crystal & space group & system & functional & result \\
\hline
Ti₃Co₂Au & P4/mmm, no. 123 & 197Au Mössbauer spectrum & r2SCAN & nuclear quadrupole splitting of Au -1.22 mm/s; Vzz(Au) -11.5 ×10²¹ V/m²; η of the EFG at Au 0.00 \\
K4CuAuSb2 & C2/m & 197Au Mössbauer spectrum & r²SCAN+rVV10 & nuclear quadrupole splitting of Au -5.12 mm/s; Vzz(Au) -48.3 ×10²¹ V/m²; η of the EFG at Au 0.05 \\
Au2SbTe2 & P-3m1 & 197Au Mössbauer spectrum & r²SCAN+rVV10 & nuclear quadrupole splitting of Au 0.64 mm/s; Vzz(Au) 6.06 ×10²¹ V/m²; η of the EFG at Au 0.00 \\
Sr₄AgAu & P4/mmm, no. 123 & 197Au Mössbauer spectrum & r2SCAN & nuclear quadrupole splitting of Au 0.44 mm/s; Vzz(Au) 4.12 ×10²¹ V/m²; η of the EFG at Au 0.00 \\
Ba₂Pt₄AuIn₃ & P4̄m2, no. 115 & 197Au Mössbauer spectrum & r2SCAN & nuclear quadrupole splitting of Au 0.50 mm/s; Vzz(Au) 4.69 ×10²¹ V/m²; η of the EFG at Au 0.00 \\
La3PtAu2 & Immm & 197Au Mössbauer spectrum & r2SCAN & nuclear quadrupole splitting of Au -1.05 mm/s; Vzz(Au) -9.12 ×10²¹ V/m²; η of the EFG at Au 0.72 \\
La₆CoIrIn₂ & I4/mmm, no. 139 & 193Ir Mössbauer spectrum & r2SCAN & nuclear quadrupole splitting of Ir 1.05 mm/s; Vzz(Ir) 6.84 ×10²¹ V/m²; η of the EFG at Ir 0.00 \\
BaAuAl₂ & R3m, no. 160 & 197Au Mössbauer spectrum & r2SCAN & nuclear quadrupole splitting of Au 2.81 mm/s; Vzz(Au) 26.5 ×10²¹ V/m²; η of the EFG at Au 0.00 \\
LaAu₃Al₇ & R3̄c, no. 167 & 197Au Mössbauer spectrum & r2SCAN & nuclear quadrupole splitting of Au -0.79 mm/s; Vzz(Au) -6.99 ×10²¹ V/m²; η of the EFG at Au 0.66 \\
Ti6IrPd & I4/mmm & 193Ir Mössbauer spectrum & r2SCAN & nuclear quadrupole splitting of Ir -4.19 mm/s; Vzz(Ir) -27.2 ×10²¹ V/m²; η of the EFG at Ir 0.00 \\
IrAsS & Pca2₁, no. 29 & 193Ir Mössbauer spectrum & r2SCAN & nuclear quadrupole splitting of Ir -0.83 mm/s; Vzz(Ir) -5.34 ×10²¹ V/m²; η of the EFG at Ir 0.16 \\
Sr₂Ag₄AuGa₃ & P4̄m2, no. 115 & 197Au Mössbauer spectrum & r2SCAN & nuclear quadrupole splitting of Au 0.71 mm/s; Vzz(Au) 6.68 ×10²¹ V/m²; η of the EFG at Au 0.00 \\
IrZnBi & I4/mmm, no. 139 & 193Ir Mössbauer spectrum & r2SCAN & nuclear quadrupole splitting of Ir -2.45 mm/s; Vzz(Ir) -15.9 ×10²¹ V/m²; η of the EFG at Ir 0.00 \\
Nb₄Ru₅Ir & P1̄, no. 2 & 193Ir Mössbauer spectrum & r2SCAN & nuclear quadrupole splitting of Ir 1.47 mm/s; Vzz(Ir) 9.10 ×10²¹ V/m²; η of the EFG at Ir 0.52 \\
Ni₉IrGe₂ & P4/mmm, no. 123 & 193Ir Mössbauer spectrum & r2SCAN & nuclear quadrupole splitting of Ir -0.78 mm/s; Vzz(Ir) -5.06 ×10²¹ V/m²; η of the EFG at Ir 0.00 \\
Sc₆IrSe₂ & P6̄2m, no. 189 & 193Ir Mössbauer spectrum & r2SCAN & nuclear quadrupole splitting of Ir 4.68 mm/s; Vzz(Ir) 30.4 ×10²¹ V/m²; η of the EFG at Ir 0.00 \\